First-principles data

α-cristobalite SiO2(101) with 4.9 single silanols per nm², reaction O-GeMe3* + O3 → O-GeMe2(OOOMe)* (oxidant's insertion; following O-H* + GeMe4 → O-GeMe3* + CH4; the grafted Ge is bonded to one O of the surface), 1.63 nm² cell; HSE06-D3(BJ)//r²SCAN+rVV10 (remark: not checked against measurements); pre-reaction adsorption energy, negative when bound -0.19 eV; E(product) − E(separated reactants) -2.42 eV; E_rxn at the most stable site found (product vs. separated reactants) -2.79 eV
baddeleyite-type HfO2, pair made of Lu at the Hf position and In at the Hf position, q = -1, S = 1/2, approximately C1 symmetry; PBEsol on HSE06 geometries (remark: this charge is never the stable one); net spin magnetization summed over all Hf sites -0.03 electrons; net spin magnetization summed over all In sites 0.00 electrons; net spin magnetization summed over all Lu sites 0.01 electrons; net spin magnetization summed over all O sites 1.02 electrons